Computed values

r2SCAN gives MgZr2Pt4Zn [R-3m] (R-3m order with 50% unlike pairs) an electronic density of states near the Fermi level (within about 0.4 eV) of 0.444 states/eV per atom and an energy difference ΔE with respect to the R-3m arrangement having 100% dissimilar-atom pairs of 39.49 meV atom⁻¹.